Calculations on the reaction Ge2H6(g) → Ge2H5* + H* (dissociative adsorption) at two bonded surface atoms (bare Si and bare Si) on otherwise H-terminated Si(110) (1.25 nm² supercell) with transition-state theory on RPBE//r2SCAN+rVV10 (remark: r2SCAN+rVV10 missed its lab check on barriers) yield a log10 of the reaction rate per free site in s⁻¹ from the gas at 1 Torr and 400 °C of -1.6, a log10 of the reaction rate per free site in s⁻¹ from the gas at 1 Torr and 600 °C of -0.8, a log10 of the reaction rate per free site in s⁻¹ from the gas at 1 Torr and 800 °C of -0.3 and a log10 of the reaction rate per free site in s⁻¹ from the gas at 1 Torr and 1000 °C of 0.1. With transition-state theory on rev-vdW-DF2//r2SCAN+rVV10, we obtain for the etch step (*O)3SiF + COF2(g) → (*O)2SiF2 + *OCOF (COF2 breaking the Si-O back bond) on α-cristobalite SiO2(101) with 4.9 F per nm² (1.63 nm² cell) (remark: r2SCAN+rVV10 missed its lab check on barriers) a log10 of the reaction rate per free site in s⁻¹ from the gas phase at 1 Torr and 25 °C of -26.1, a log10 of the reaction rate per free site in s⁻¹ from the gas phase at 1 Torr and 250 °C of -14.6, a log10 of the reaction rate per free site in s⁻¹ from the gas phase at 1 Torr and 600 °C of -8.2, a log10 of the forward rate constant (s⁻¹) at 25 °C, starting from the adsorbed reactant of -19.1, a log10 of the forward rate constant (s⁻¹) at 250 °C, starting from the adsorbed reactant of -6.4 and a log10 of the forward rate constant (s⁻¹) at 600 °C, starting from the adsorbed reactant of 0.4. Calculations on the reaction Si2H6(g) → SiH3* + SiH3* (dissociative adsorption) at the two atoms of one dimer (bare Si and bare Si) on otherwise H-covered Si0.5Ge0.5(001)-2×1 (2.46 nm² cell) with transition-state theory on HSE06-D3(BJ)//r2SCAN+rVV10 (remark: r2SCAN+rVV10 missed its lab check on barriers; one random arrangement of the alloy) yield a log10 of the reaction rate per free site in s⁻¹ from the gas at 1 Torr and 400 °C of 2.8, a log10 of the reaction rate per free site in s⁻¹ from the gas at 1 Torr and 600 °C of 2.6, a log10 of the reaction rate per free site in s⁻¹ from the gas at 1 Torr and 800 °C of 2.5, a log10 of the reaction rate per free site in s⁻¹ from the gas at 1 Torr and 1000 °C of 2.5, a base-10 logarithm of the rate constant (s⁻¹) at 400 °C, with the adsorbed state as the initial state of 9.0 and a base-10 logarithm of the rate constant (s⁻¹) at 600 °C, with the adsorbed state as the initial state of 9.7. Calculations on the etch step (*N)2(*NH)SiF + HF(g) → (*N)(*NH)SiF2 + *NH (HF breaking the Si-N back bond (to *N)) on β-Si3N4(0001) with 6.0 × 10¹⁴ OH/cm² and 6.0 × 10¹⁴ NH/cm² (cell area 1.50 nm²) with transition-state theory on HSE06-D3(BJ)//r2SCAN+rVV10 (remark: r2SCAN+rVV10 missed its lab check on barriers; the saddle may be that of another motion; the surface is metastable, as it has a lower form) yield a log10 of the reaction rate per free site in s⁻¹ from the gas phase at 1 Torr and 25 °C of -13.7, a log10 of the reaction rate per free site in s⁻¹ from the gas phase at 1 Torr and 250 °C of -7.0, a log10 of the reaction rate per free site in s⁻¹ from the gas phase at 1 Torr and 600 °C of -3.5, a log10 of the forward rate constant (s⁻¹) at 25 °C, starting from the adsorbed reactant of -11.2, a log10 of the forward rate constant (s⁻¹) at 250 °C, starting from the adsorbed reactant of -1.5 and a log10 of the forward rate constant (s⁻¹) at 600 °C, starting from the adsorbed reactant of 3.7. Calculations on the reaction SiHCl3(g) → SiHCl2* + Cl* (dissociative adsorption; the two halves go to facing atoms of two dimer rows) at whichever two nearby dimer atoms give the lowest path (bare Ge and bare Ge) on clean Ge(001)-2x1 with its in-plane lattice constant changed by +1.5% (2.64 nm² supercell) with transition-state theory on r2SCAN+rVV10 (remark: this method missed its lab check on barriers) yield a log10 of the reaction rate per free site in s⁻¹ from the gas at 1 Torr and 300 °C of 4.0, a log10 of the reaction rate per free site in s⁻¹ from the gas at 1 Torr and 400 °C of 3.5, a log10 of the reaction rate per free site in s⁻¹ from the gas at 1 Torr and 500 °C of 3.2, a base-10 logarithm of the rate constant (s⁻¹) at 300 °C, with the adsorbed state as the initial state of 11.4, a base-10 logarithm of the rate constant (s⁻¹) at 400 °C, with the adsorbed state as the initial state of 11.5 and a base-10 logarithm of the rate constant (s⁻¹) at 500 °C, with the adsorbed state as the initial state of 11.5. Calculations on the reaction SiHCl3(g) → SiCl3* + H* (dissociative adsorption) at two neighbouring top atoms (bare C and bare C) on otherwise H-terminated 4H-SiC(000-1) (0.98 nm² supercell) with transition-state theory on r2SCAN+rVV10 (remark: this method missed its lab check on barriers; a barrierless path may exist; a spin crossing wasn't calculated) yield a log10 of the reaction rate per free site in s⁻¹ from the gas at 1 Torr and 1100 °C of 3.4, a log10 of the reaction rate per free site in s⁻¹ from the gas at 1 Torr and 1350 °C of 3.4 and a log10 of the reaction rate per free site in s⁻¹ from the gas at 1 Torr and 1600 °C of 3.4. With transition-state theory on RPBE//r2SCAN+rVV10, we obtain for the etch step *Ti + *OH + HCl(g) → *Ti-Cl + H2O(g) (HCl turning OH into H2O; once the site has reacted with 1 HCl) on clean anatase TiO2(101) (1.16 nm² supercell) (remark: not checked against measurements; the barrier may be largely the molecule's release from another site; the products lie above the transition state) a log10 of the reaction rate per free site (s⁻¹) from the gas at 1 Torr and 25 °C of -3.9, a log10 of the reaction rate per free site (s⁻¹) from the gas at 1 Torr and 250 °C of -1.1 and a log10 of the reaction rate per free site (s⁻¹) from the gas at 1 Torr and 600 °C of 0.4.